Simulation summary

[GGA-PBEsol] TaSi2 in P4/nmm: computed band gap Eg = 0.0 eV [lab value: TaSi2 (P6222): band gap = 0 eV (a metal, no gap)]